Simulation summary

Compound & Symmetry & Case & Functional & Remark & Defect formation enthalpy ΔH$_{f}$ [eV] \\
\hline
MnS & R-3m & neutral vacant manganese site (VMn), 28-site supercell, μ_Mn at the Mn-rich limit & DFT-PBEsol & doubtful & 0.6 \\
MoW$_{2}$Ge$_{2}$Si$_{4}$ & Fmm2 & neutral vacant silicon site (VSi) (next to 2 Ge, 3 Mo, 3 Si and 2 W), supercell size: 27 atoms, reference: pure elements & optB86b-vdW & doubtful: it includes the strain energy of another functional's geometry & 2.4 \\
ordered In$_{0.5}$Al$_{0.5}$N & R3m & neutral vacant nitrogen site (VN) (next to 3 Al and 1 In), supercell size: 28 atoms, reference: pure elements & DFT-PBE & - & 3.4 \\
Ru$_{3}$Mo & P6$_{3}$/mmc & neutral vacant ruthenium site (VRu), 24-site supercell, μ_Mo at the Mo-rich limit & DFT-PBEsol & doubtful: it includes the strain energy of another functional's geometry & 2.9 \\